Computed values

With DD-r2SCANH with spin-orbit coupling, we obtain for Na2Al2Si2Te2Se5S (space group P1) an offset of the lowest direct gap above the band gap computed with DD-r²SCANH of 0.00 eV. With DFT (r2SCAN), we obtain for Ba7Ca16BeBr48 (space group P31m) an average volume per atom of 37 A^3/atom. Calculations on a neutral O vacancy in BeO<sub>2</sub>Zn (space group #33) (O-rich) with hybrid DFT (HSE06) yield an E<sub>f</sub> of 5.1 eV. Calculations on a (101)-oriented surface of CaCu<sub>2</sub>O<sub>4</sub> (space group #88) with r2SCAN+U (remark: may be polar) yield a specific surface energy of 1.6 J m-2. With DFT (r2SCAN), we obtain for K2Zr6O6N3 (space group P-31m) a D<sub>calc</sub> of 5.22 g/cm³, a cohesive energy per atom of 6.57 eV per atom and an electronic density of states at the Fermi level N(E<sub>F</sub>) of 0.208 per eV per atom. With DFT (r2SCAN), we obtain for the (111) surface of Mn7Pd9 (space group I4/mmm) (remark: on (111), with the saddle 0.32 eV below the gas) a dissociative adsorption barrier of gas-phase H<sub>2</sub>S (r2SCAN) of 0.00 eV. Calculations on a (100)-oriented surface of Ni<sub>2</sub>Se<sub>3</sub> (space group #60) (slab: large) with learned potential, on a structure that it relaxed and DFT didn't yield an E<sub>ads</sub>(O) from an ML potential on its own relaxed geometry without DFT relaxation of 2.22 eV, an OOH adsorption energy from a machine learning potential (structure relaxed with that potential, not DFT) of 4.55 eV and an O adsorption energy minus OOH adsorption energy from a machine-learned potential (geometry optimised with that potential, not DFT) of -2.33 eV. Calculations on a (110)-oriented surface of SbScSe<sub>3</sub> (space group #15) (slab: large) with the study of adsorption in HSE06 (starting from r2SCAN+rVV10's structures) yield a CO adsorption energy (HSE06) of -0.39 eV. With r2SCAN+rVV10, we obtain for ordered CaSe<sub>0.75</sub>S<sub>0.25</sub> (space group #221) a rigidity modulus of 39 GPa and a Young modulus of 95 GPa. With r2SCAN+rVV10, we obtain for Al<sub>5</sub>As<sub>3</sub>S<sub>3</sub> (space group #33) a calculated electronic band gap of 2.7 eV. Calculations on a (21-1)-oriented surface of Br<sub>2</sub>Cl<sub>4</sub>K<sub>2</sub>PbSn (space group #14) with r2SCAN+rVV10 yield a specific surface energy of 0.2 J m-2. With r2SCAN+rVV10, we obtain for Al<sub>3</sub>LiNaSbTe<sub>4</sub> (space group #38) an E<sub>f</sub> of -0.7 eV per atom. With DFT (r2SCAN), we obtain for a (112)-oriented surface of LaPdRhSi<sub>2</sub> (space group #119) a work function φ of 3.8 eV. With DFT (r2SCAN), we obtain for LuFeCo (space group Imma) a maximum magnetic moment on an individual atom of 2.66 μ_B, a μ<sub>0M</sub> of 0.82 T, an unsigned degree of spin polarisation at E<sub>F</sub> of 33 % and a ferromagnetic stabilization energy relative to the lowest competing magnetic order of 136 meV per magnetic atom. With r2SCAN+rVV10, we obtain for CuNbSe<sub>2</sub> (space group #186) an E<sub>f</sub> of -0.6 eV per atom. Calculations on a (001)-oriented surface of BiLa<sub>2</sub>Pb (space group #141) with RPBE yield a nitrogen adsorption energy calculated with the RPBE functional of -0.82 eV.